Compound & Symmetry & Case & Functional & Remark & Result & experiment \\
\hline
Pb & Fm-3m & (001) surface, 7.4 Å film & PET-MAD-S 1.6 (machine-learned potential) & - & surface energy 0.47 J/m² & Pb (Fm-3m): mean surface energy = 0.61 J/m² \\
FeB-type HfSi & Pnma, No. 62 & - & LDA (VWN) & - & density of states within about 0.2 eV of the Fermi level 0.234 states/eV per atom & - \\
HfSSe & Cm, No. 8 & 2D form, 2-layer & r²SCAN & doubtful & mean electron mass 0.41 electron masses & - \\
SnPtS$_{4}$ & C2/m, No. 12 & - & LDA & - & bulk modulus 49 GPa & - \\